DFT results

[r2SCAN+D4] La2InTe (space group Cmcm, No. 63): mean density of states in a window of roughly ±0.2 eV centred on EF = 0.654 states/eV per atom
[HISS] SrAg2PbS4 (space group I-42m, No. 121) (remark: doubtful: the cells may differ in a second way, such as a distortion that only some of them made, so their differences needn't come from the stated change): mean density of states in a window of roughly ±0.2 eV centred on EF = 0.223 states/eV per atom
[DFT (LDA)] HfNbPd4 (space group Pmmm, No. 47), constrained to the TaNbPd4 lattice: mean density of states in a window of roughly ±0.2 eV centred on EF = 0.627 states/eV per atom
[r2SCAN+rVV10] Y2LuCrO (space group P4/mmm, No. 123), pressurized to 15 GPa: mean density of states in a window of roughly ±0.2 eV centred on EF = 0.738 states/eV per atom, electron spin polarization in an energy window around EF = 0.97 %, highest spin moment of any atom = 3.965 μ_B
[TPSS] rock-salt zirconium mononitride, -3% strain applied along the [111] axis: mean density of states in a window of roughly ±0.2 eV centred on EF = 0.318 states/eV per atom, ⟨vF⟩ = 10.24 10⁵ m/s
[r2SCAN+SOC] SrAg2Al (space group R-3m, No. 166): mean density of states in a window of roughly ±0.2 eV centred on EF = 0.461 states/eV per atom, ⟨vF⟩ = 7.445 10⁵ m/s
[LDA (VWN)] Ni3Sn-type Ti3In: mean density of states in a window of roughly ±0.2 eV centred on EF = 1.049 states/eV per atom
[DFT (r2SCAN)] Al4N2PAs (space group Pm, No. 6): mean density of states in a window of roughly ±0.2 eV centred on EF = 0.059 states/eV per atom
[HISS] YNiRh (space group P-6m2, No. 187): mean density of states in a window of roughly ±0.2 eV centred on EF = 0.221 states/eV per atom, ⟨vF⟩ = 4.234 10⁵ m/s, G_VRH = 39.65 GPa, Hill Young's modulus EH = 107.6 GPa, C11 = 216.9 GPa, C12 = 150.9 GPa
[optB86b-vdW] CaLiBi (space group I4/mmm, No. 139), constrained to the CaMgBi lattice: mean density of states in a window of roughly ±0.2 eV centred on EF = 0.307 states/eV per atom
[DFT (r2SCAN)] CaPdPtGa2 (space group I-4m2, No. 119): mean density of states in a window of roughly ±0.2 eV centred on EF = 0.458 states/eV per atom, isotropically averaged Drude plasma energy = 4.692 eV, ħω_p,ab = 4.485 eV, ωp ∥ c = 5.080 eV, mean ρ0 × λ over crystal directions = 13.84 10⁻¹⁶ Ω m², product of resistivity and electron mean free path in the ab plane = 13.02 10⁻¹⁶ Ω m²
[DFT (PBEsol)] Sr2ZnCd3Pb2Si2 (space group C2, No. 5): mean density of states in a window of roughly ±0.2 eV centred on EF = 0.377 states/eV per atom